{"compound": "amorphous InGaZnO4", "system": "Ga atom (bonded to 4 O at 1.81 to 1.92 Å), undefected host, quenched structure no. 6", "method": "LAK on r2SCAN geometries", "remark": "such values missed their lab check; a learned potential made the glass", "gallium-71 quadrupolar coupling C_Q [MHz]": 19.0}